the reaction AlHF2* → AlF2* + H* on Mo(110)
functional: harmonic transition-state theory on RPBE//rev-vdW-DF2
log10 of the backward rate constant in s⁻¹ (300 °C, per site at unit coverages): 12.9
log10 of the reaction probability per collision from the gas (300 °C): 0.0

H-covered Ge(001)-2×1, with its top layer of Si, band of the Si-H stretch of SiH2 bonded to two Ge (4 modes per cell) at the reacting site before the step H* + H* → H2(g) (with both atoms from the first of two neighbouring top atoms that aren't dimerised (SiH-H and SiH-H); each site atom also has an outer H), 2.6 nm² supercell
functional: r2SCAN+rVV10
remark: not checked against measurements; this method's intensities are noisy on Si and Ge, and weak ones by twofold or more
infrared intensity (per cell, field normal to the surface): 37 km/mol

vapor-phase conversion of SiBr4 and SiH2Cl2 into SiBr3Cl and SiH2BrCl by exchange of ligands
functional: transition-state theory with Eckart tunneling on PBE0-D3(BJ)//ωB97X-D3(BJ)
remark: not checked against measurements
log10 of the rate constant in cm³ molecule⁻¹ s⁻¹ (100 °C, high-pressure limit): -38.3
log10 of the rate constant in cm³ molecule⁻¹ s⁻¹ (200 °C, high-pressure limit): -33.2
log10 of the rate constant in cm³ molecule⁻¹ s⁻¹ (300 °C, high-pressure limit): -29.9
log10 of the rate constant in cm³ molecule⁻¹ s⁻¹ (400 °C, high-pressure limit): -27.5

missing S atom in free-standing puckered monolayer SnS
functional: rev-vdW-DF2
most stable charge with Fermi level in mid gap: 0.00 e